First-principles data

Q: What does r2SCAN on r2SCAN+rVV10 geometries give for an N atom (in C4H12N2Sb; bonded to 2 C and Sb; one of 2 alike) of the adsorbed product of the step N-H* + Sb(NMe2)3 → N-Sb(NMe2)2* + HNMe2 on NH2/NH-terminated β-Si3N4(0001) with 6.0 NH2 nm⁻² and 6.0 NH nm⁻² (coverage 0.67 per nm²) (remark: the product may have lower forms)?
A: The initial-state Bader charge of N (no core hole) is -1.25 e.

Q: What does r²SCAN give for Al_Ga-N_i in α-GaN (charge +3, atom: N with 1 N at 1.14 Å and 1 Al at 1.92 Å, part of the defect)?
A: The ground-state partial charge on nitrogen from Bader analysis is -0.24 e.